First-principles data

| compound | space group | system | method | result |
|---|---|---|---|---|
| Ag3SF2 | Immm | (010) surface, 7.3 Å film | r²SCAN+SOC | average DOS within approximately ±0.2 eV of the Fermi level 0.265 states/eV per atom |
| ordered In0.25Al0.75As0.5Sb0.5 | P-4m2 | Te-for-Sb substitution (Te_Sb), substituted fraction x = 1/8 | HSE06 | calculated largest energy gap near the Fermi level 1.447 eV; calculated HOMO-LUMO energy gap ΔE_HL 0.000 eV |